* Mg3VO4 in Pm-3m, Mo substituting for vanadium (Mo_V), 1/4 substitution: HSE calculated occupied-unoccupied gap 0.910 eV, cell spin magnetic moment 1 Bohr magnetons, maximum local spin moment 2.610 Bohr magnetons
* half-Heusler LuPtSb, Co substituting for Pt (CoPt), 1/8 substitution: optPBE-vdW calculated occupied-unoccupied gap 0.000 eV
* In6P5As in Pm: DFT-LDA calculated occupied-unoccupied gap 0.188 eV, calculated maximum bandgap in the neighbourhood of the Fermi energy 0.304 eV
* AuCuTeSe3 in P21/m: GGA-PBEsol calculated occupied-unoccupied gap 0.000 eV